{"compound": "CaMnCr4Se8", "space_group": "F-43m", "system": "+1% uniaxial strain along [111]", "method": "r2SCAN+rVV10", "calculated band gap Eg [eV]": 0.88}
{"compound": "HgZn3Te4", "space_group": "Amm2", "method": "HSE06 hybrid DFT", "calculated band gap Eg [eV]": 1.36}